Computed values

SrNb$_{4}$O$_{10}$ (strontium niobium oxide) [P1]; DFT-r2SCAN; r2SCAN phonon thermal conductivity in the a direction at 300 K from Boltzmann transport theory: 3.87 W/m·K; b-axis lattice thermal conductivity at 300 K from the Boltzmann transport equation with r2SCAN: 3.90 W/m·K; lattice thermal conductivity along the c axis at 300 K (BTE, r2SCAN): 2.62 W/m·K; thermal-conductivity-weighted median phonon mean free path at 300 K from r2SCAN BTE calculations: 31.0 nm; isotopically pure average lattice thermal conductivity at 300 K (r2SCAN, BTE): 3.57 W/m·K; τ$_{4ph}$⁻¹/τ$_{tot}$⁻¹ for heat-carrying modes (r2SCAN-BTE, T = 300 K): 3.5 %
chalcopyrite ZnSiP2 [I-42d]; DFT-r2SCAN; r2SCAN phonon thermal conductivity in the a direction at 300 K from Boltzmann transport theory: 27.64 W/m·K; b-axis lattice thermal conductivity at 300 K from the Boltzmann transport equation with r2SCAN: 27.64 W/m·K; lattice thermal conductivity along the c axis at 300 K (BTE, r2SCAN): 28.00 W/m·K; thermal-conductivity-weighted median phonon mean free path at 300 K from r2SCAN BTE calculations: 517.6 nm; isotopically pure average lattice thermal conductivity at 300 K (r2SCAN, BTE): 28.73 W/m·K; τ$_{4ph}$⁻¹/τ$_{tot}$⁻¹ for heat-carrying modes (r2SCAN-BTE, T = 300 K): 5.7 %
Sc$_{2}$CuS (scandium copper sulfide) [Cmcm]; DFT-r2SCAN (remark: without scattering by electrons; metallic, and in good metals electrons carry most of the heat; the lattice part leaves out scattering by electrons, so may be too high); r2SCAN phonon thermal conductivity in the a direction at 300 K from Boltzmann transport theory: 8.82 W/m·K; b-axis lattice thermal conductivity at 300 K from the Boltzmann transport equation with r2SCAN: 3.35 W/m·K; lattice thermal conductivity along the c axis at 300 K (BTE, r2SCAN): 10.49 W/m·K; isotopically pure average lattice thermal conductivity at 300 K (r2SCAN, BTE): 7.64 W/m·K; largest principal value of the r2SCAN BTE lattice thermal conductivity tensor at 300 K: 10.49 W/m·K
YCuS$_{2}$ (yttrium copper sulfide) [Pnma]; DFT-r2SCAN; r2SCAN phonon thermal conductivity in the a direction at 300 K from Boltzmann transport theory: 1.74 W/m·K; b-axis lattice thermal conductivity at 300 K from the Boltzmann transport equation with r2SCAN: 2.03 W/m·K; lattice thermal conductivity along the c axis at 300 K (BTE, r2SCAN): 1.49 W/m·K; thermal-conductivity-weighted median phonon mean free path at 300 K from r2SCAN BTE calculations: 25.6 nm; isotopically pure average lattice thermal conductivity at 300 K (r2SCAN, BTE): 1.76 W/m·K; τ$_{4ph}$⁻¹/τ$_{tot}$⁻¹ for heat-carrying modes (r2SCAN-BTE, T = 300 K): 21.7 %
MgCdGe2P4 [I-4]; r2SCAN+rVV10; r2SCAN phonon thermal conductivity in the a direction at 300 K from Boltzmann transport theory: 13.88 W/m·K; b-axis lattice thermal conductivity at 300 K from the Boltzmann transport equation with r2SCAN: 13.88 W/m·K; lattice thermal conductivity along the c axis at 300 K (BTE, r2SCAN): 12.81 W/m·K; thermal-conductivity-weighted median phonon mean free path at 300 K from r2SCAN BTE calculations: 286.7 nm; isotopically pure average lattice thermal conductivity at 300 K (r2SCAN, BTE): 14.18 W/m·K; τ$_{4ph}$⁻¹/τ$_{tot}$⁻¹ for heat-carrying modes (r2SCAN-BTE, T = 300 K): 9.0 %
PbFCl-type NdSeF; DFT-r2SCAN; r2SCAN phonon thermal conductivity in the a direction at 300 K from Boltzmann transport theory: 4.77 W/m·K; b-axis lattice thermal conductivity at 300 K from the Boltzmann transport equation with r2SCAN: 4.77 W/m·K; lattice thermal conductivity along the c axis at 300 K (BTE, r2SCAN): 3.85 W/m·K; thermal-conductivity-weighted median phonon mean free path at 300 K from r2SCAN BTE calculations: 16.3 nm; isotopically pure average lattice thermal conductivity at 300 K (r2SCAN, BTE): 4.53 W/m·K; τ$_{4ph}$⁻¹/τ$_{tot}$⁻¹ for heat-carrying modes (r2SCAN-BTE, T = 300 K): 6.1 %
M-type GdTaO$_{4}$ [C2/c]; DFT-r2SCAN (remark: without scattering by spins); r2SCAN phonon thermal conductivity in the a direction at 300 K from Boltzmann transport theory: 6.22 W/m·K; b-axis lattice thermal conductivity at 300 K from the Boltzmann transport equation with r2SCAN: 4.34 W/m·K; lattice thermal conductivity along the c axis at 300 K (BTE, r2SCAN): 6.26 W/m·K; isotopically pure average lattice thermal conductivity at 300 K (r2SCAN, BTE): 5.49 W/m·K; largest principal value of the r2SCAN BTE lattice thermal conductivity tensor at 300 K: 6.34 W/m·K
SrV2O6 [Pbcn]; DFT-r2SCAN; r2SCAN phonon thermal conductivity in the a direction at 300 K from Boltzmann transport theory: 2.57 W/m·K; b-axis lattice thermal conductivity at 300 K from the Boltzmann transport equation with r2SCAN: 1.77 W/m·K; lattice thermal conductivity along the c axis at 300 K (BTE, r2SCAN): 3.93 W/m·K; thermal-conductivity-weighted median phonon mean free path at 300 K from r2SCAN BTE calculations: 10.7 nm; isotopically pure average lattice thermal conductivity at 300 K (r2SCAN, BTE): 2.78 W/m·K; τ$_{4ph}$⁻¹/τ$_{tot}$⁻¹ for heat-carrying modes (r2SCAN-BTE, T = 300 K): 8.0 %
CaAl$_{4}$O$_{7}$ (calcium aluminum oxide) [C2/c]; DFT-r2SCAN; r2SCAN phonon thermal conductivity in the a direction at 300 K from Boltzmann transport theory: 8.82 W/m·K; b-axis lattice thermal conductivity at 300 K from the Boltzmann transport equation with r2SCAN: 8.03 W/m·K; lattice thermal conductivity along the c axis at 300 K (BTE, r2SCAN): 11.86 W/m·K; thermal-conductivity-weighted median phonon mean free path at 300 K from r2SCAN BTE calculations: 39.4 nm; isotopically pure average lattice thermal conductivity at 300 K (r2SCAN, BTE): 9.73 W/m·K; τ$_{4ph}$⁻¹/τ$_{tot}$⁻¹ for heat-carrying modes (r2SCAN-BTE, T = 300 K): 6.3 %
CaAs (calcium arsenide) [P$\bar{6}$2m]; r2SCAN+rVV10; r2SCAN phonon thermal conductivity in the a direction at 300 K from Boltzmann transport theory: 5.70 W/m·K; b-axis lattice thermal conductivity at 300 K from the Boltzmann transport equation with r2SCAN: 5.70 W/m·K; lattice thermal conductivity along the c axis at 300 K (BTE, r2SCAN): 5.42 W/m·K; thermal-conductivity-weighted median phonon mean free path at 300 K from r2SCAN BTE calculations: 41.4 nm; isotopically pure average lattice thermal conductivity at 300 K (r2SCAN, BTE): 5.64 W/m·K; τ$_{4ph}$⁻¹/τ$_{tot}$⁻¹ for heat-carrying modes (r2SCAN-BTE, T = 300 K): 5.2 %
Be4Te3Se [P-4m2]; r2SCAN+rVV10; r2SCAN phonon thermal conductivity in the a direction at 300 K from Boltzmann transport theory: 46.90 W/m·K; b-axis lattice thermal conductivity at 300 K from the Boltzmann transport equation with r2SCAN: 46.90 W/m·K; lattice thermal conductivity along the c axis at 300 K (BTE, r2SCAN): 33.13 W/m·K; thermal-conductivity-weighted median phonon mean free path at 300 K from r2SCAN BTE calculations: 125.7 nm; isotopically pure average lattice thermal conductivity at 300 K (r2SCAN, BTE): 59.70 W/m·K; τ$_{4ph}$⁻¹/τ$_{tot}$⁻¹ for heat-carrying modes (r2SCAN-BTE, T = 300 K): 6.8 %
In$_{2}$SnTe (indium tin telluride) [I$\bar{4}$2d]; DFT-r2SCAN (remark: without scattering by electrons); r2SCAN phonon thermal conductivity in the a direction at 300 K from Boltzmann transport theory: 4.27 W/m·K; b-axis lattice thermal conductivity at 300 K from the Boltzmann transport equation with r2SCAN: 4.27 W/m·K; lattice thermal conductivity along the c axis at 300 K (BTE, r2SCAN): 3.99 W/m·K; isotopically pure average lattice thermal conductivity at 300 K (r2SCAN, BTE): 4.21 W/m·K; largest principal value of the r2SCAN BTE lattice thermal conductivity tensor at 300 K: 4.27 W/m·K
InAl7Sb8 [F-43m]; r2SCAN+rVV10; r2SCAN phonon thermal conductivity in the a direction at 300 K from Boltzmann transport theory: 27.04 W/m·K; b-axis lattice thermal conductivity at 300 K from the Boltzmann transport equation with r2SCAN: 27.04 W/m·K; lattice thermal conductivity along the c axis at 300 K (BTE, r2SCAN): 27.04 W/m·K; thermal-conductivity-weighted median phonon mean free path at 300 K from r2SCAN BTE calculations: 213.3 nm; isotopically pure average lattice thermal conductivity at 300 K (r2SCAN, BTE): 27.55 W/m·K; τ$_{4ph}$⁻¹/τ$_{tot}$⁻¹ for heat-carrying modes (r2SCAN-BTE, T = 300 K): 15.4 %
AlTe (aluminum telluride) [R3m]; r2SCAN+D4; r2SCAN phonon thermal conductivity in the a direction at 300 K from Boltzmann transport theory: 25.00 W/m·K; b-axis lattice thermal conductivity at 300 K from the Boltzmann transport equation with r2SCAN: 25.00 W/m·K; lattice thermal conductivity along the c axis at 300 K (BTE, r2SCAN): 1.29 W/m·K; τ$_{4ph}$⁻¹/τ$_{tot}$⁻¹ for heat-carrying modes (r2SCAN-BTE, T = 300 K): 15.1 %; thermal-conductivity-weighted median phonon mean free path at 300 K from r2SCAN BTE calculations: 106.1 nm; isotopically pure average lattice thermal conductivity at 300 K (r2SCAN, BTE): 19.37 W/m·K
CdBe$_{4}$Te$_{5}$ (cadmium beryllium telluride) [I$\bar{4}$m2]; r2SCAN+rVV10; r2SCAN phonon thermal conductivity in the a direction at 300 K from Boltzmann transport theory: 13.61 W/m·K; b-axis lattice thermal conductivity at 300 K from the Boltzmann transport equation with r2SCAN: 13.61 W/m·K; lattice thermal conductivity along the c axis at 300 K (BTE, r2SCAN): 5.11 W/m·K; thermal-conductivity-weighted median phonon mean free path at 300 K from r2SCAN BTE calculations: 52.3 nm; isotopically pure average lattice thermal conductivity at 300 K (r2SCAN, BTE): 11.81 W/m·K; τ$_{4ph}$⁻¹/τ$_{tot}$⁻¹ for heat-carrying modes (r2SCAN-BTE, T = 300 K): 11.4 %
Y$_{4}$Ga$_{4}$O$_{11}$ (yttrium gallium oxide) [P1]; DFT-r2SCAN; r2SCAN phonon thermal conductivity in the a direction at 300 K from Boltzmann transport theory: 2.98 W/m·K; b-axis lattice thermal conductivity at 300 K from the Boltzmann transport equation with r2SCAN: 2.84 W/m·K; lattice thermal conductivity along the c axis at 300 K (BTE, r2SCAN): 3.31 W/m·K; thermal-conductivity-weighted median phonon mean free path at 300 K from r2SCAN BTE calculations: 23.1 nm; isotopically pure average lattice thermal conductivity at 300 K (r2SCAN, BTE): 3.05 W/m·K; τ$_{4ph}$⁻¹/τ$_{tot}$⁻¹ for heat-carrying modes (r2SCAN-BTE, T = 300 K): 10.3 %
K$_{2}$As$_{2}$P [Fmmm]; r2SCAN+rVV10; r2SCAN phonon thermal conductivity in the a direction at 300 K from Boltzmann transport theory: 0.82 W/m·K; b-axis lattice thermal conductivity at 300 K from the Boltzmann transport equation with r2SCAN: 0.95 W/m·K; lattice thermal conductivity along the c axis at 300 K (BTE, r2SCAN): 0.80 W/m·K; thermal-conductivity-weighted median phonon mean free path at 300 K from r2SCAN BTE calculations: 15.7 nm; isotopically pure average lattice thermal conductivity at 300 K (r2SCAN, BTE): 0.86 W/m·K; τ$_{4ph}$⁻¹/τ$_{tot}$⁻¹ for heat-carrying modes (r2SCAN-BTE, T = 300 K): 18.0 %
Sr6BiAl(BO3)6 [R-3, no. 148]; DFT-r2SCAN; r2SCAN phonon thermal conductivity in the a direction at 300 K from Boltzmann transport theory: 1.55 W/m·K; b-axis lattice thermal conductivity at 300 K from the Boltzmann transport equation with r2SCAN: 1.55 W/m·K; lattice thermal conductivity along the c axis at 300 K (BTE, r2SCAN): 1.82 W/m·K; thermal-conductivity-weighted median phonon mean free path at 300 K from r2SCAN BTE calculations: 21.5 nm; isotopically pure average lattice thermal conductivity at 300 K (r2SCAN, BTE): 1.65 W/m·K; τ$_{4ph}$⁻¹/τ$_{tot}$⁻¹ for heat-carrying modes (r2SCAN-BTE, T = 300 K): 8.7 %
Ho$_{3}$VO$_{6}$ (holmium vanadium oxide) [R$\bar{3}$]; DFT-r2SCAN (remark: without scattering by spins); r2SCAN phonon thermal conductivity in the a direction at 300 K from Boltzmann transport theory: 3.82 W/m·K; b-axis lattice thermal conductivity at 300 K from the Boltzmann transport equation with r2SCAN: 3.82 W/m·K; lattice thermal conductivity along the c axis at 300 K (BTE, r2SCAN): 3.76 W/m·K; isotopically pure average lattice thermal conductivity at 300 K (r2SCAN, BTE): 3.80 W/m·K; largest principal value of the r2SCAN BTE lattice thermal conductivity tensor at 300 K: 3.82 W/m·K
Mo$_{2}$O$_{3}$ (molybdenum oxide) [R$\bar{3}$c]; r2SCAN+rVV10 (remark: without scattering by electrons); r2SCAN phonon thermal conductivity in the a direction at 300 K from Boltzmann transport theory: 36.64 W/m·K; b-axis lattice thermal conductivity at 300 K from the Boltzmann transport equation with r2SCAN: 36.64 W/m·K; lattice thermal conductivity along the c axis at 300 K (BTE, r2SCAN): 52.01 W/m·K; isotopically pure average lattice thermal conductivity at 300 K (r2SCAN, BTE): 46.88 W/m·K; largest principal value of the r2SCAN BTE lattice thermal conductivity tensor at 300 K: 52.01 W/m·K
In$_{6}$Ti$_{2}$O$_{13}$ (indium titanium oxide) [R$\bar{3}$]; DFT-r2SCAN; r2SCAN phonon thermal conductivity in the a direction at 300 K from Boltzmann transport theory: 4.74 W/m·K; b-axis lattice thermal conductivity at 300 K from the Boltzmann transport equation with r2SCAN: 4.74 W/m·K; lattice thermal conductivity along the c axis at 300 K (BTE, r2SCAN): 4.66 W/m·K; thermal-conductivity-weighted median phonon mean free path at 300 K from r2SCAN BTE calculations: 48.8 nm; isotopically pure average lattice thermal conductivity at 300 K (r2SCAN, BTE): 4.71 W/m·K; τ$_{4ph}$⁻¹/τ$_{tot}$⁻¹ for heat-carrying modes (r2SCAN-BTE, T = 300 K): 5.4 %
AgCu2SbS4 [I-42m]; DFT-r2SCAN (remark: without scattering by electrons); r2SCAN phonon thermal conductivity in the a direction at 300 K from Boltzmann transport theory: 1.65 W/m·K; b-axis lattice thermal conductivity at 300 K from the Boltzmann transport equation with r2SCAN: 1.65 W/m·K; lattice thermal conductivity along the c axis at 300 K (BTE, r2SCAN): 1.27 W/m·K; isotopically pure average lattice thermal conductivity at 300 K (r2SCAN, BTE): 1.53 W/m·K; largest principal value of the r2SCAN BTE lattice thermal conductivity tensor at 300 K: 1.65 W/m·K
SrAl$_{4}$O$_{7}$ (strontium aluminum oxide) [C2/c]; DFT-r2SCAN; r2SCAN phonon thermal conductivity in the a direction at 300 K from Boltzmann transport theory: 7.16 W/m·K; b-axis lattice thermal conductivity at 300 K from the Boltzmann transport equation with r2SCAN: 6.99 W/m·K; lattice thermal conductivity along the c axis at 300 K (BTE, r2SCAN): 10.79 W/m·K; thermal-conductivity-weighted median phonon mean free path at 300 K from r2SCAN BTE calculations: 50.7 nm; isotopically pure average lattice thermal conductivity at 300 K (r2SCAN, BTE): 8.38 W/m·K; τ$_{4ph}$⁻¹/τ$_{tot}$⁻¹ for heat-carrying modes (r2SCAN-BTE, T = 300 K): 5.5 %
Na$_{3}$CoO$_{3}$ (sodium cobalt oxide) [P$\bar{1}$]; DFT-r2SCAN (remark: without scattering by spins); r2SCAN phonon thermal conductivity in the a direction at 300 K from Boltzmann transport theory: 2.68 W/m·K; b-axis lattice thermal conductivity at 300 K from the Boltzmann transport equation with r2SCAN: 3.07 W/m·K; lattice thermal conductivity along the c axis at 300 K (BTE, r2SCAN): 2.87 W/m·K; isotopically pure average lattice thermal conductivity at 300 K (r2SCAN, BTE): 2.87 W/m·K; largest principal value of the r2SCAN BTE lattice thermal conductivity tensor at 300 K: 3.11 W/m·K